Simulation summary

Task: estimate the B1WC result for SrMg3PbN4 in P-1 (P1 order with 27% unlike pairs) (remark: doubtful: it includes the strain energy of another functional's geometry).
Answer: energy relative to the Cm ordering with 46% unlike pairs -6.469 meV per atom